Computed values

Formula  Space group  Theory  Average volume per atom [A^3/atom]
yttrium orthoscandate  P6₃/mmc, No. 194  DFT (PBEsol)  13.3